| Formula | Space group | System | measured | Functional | Result |
|---|---|---|---|---|---|
| Ni₅Al | Cmmm | -4.5% [001] uniaxial strain | - | MS-B86bl | net spin moment 0.33 μB/atom |
| chalcopyrite AgInS2 | I-42d | +1.5% shear strain between [100] and [001] | unstrained AgInS2 (chalcopyrite, I-42d): band gap = 1.9 eV (298 K, low-temperature form) | r2SCAN+D3(BJ) | theoretical band gap 0.84 eV |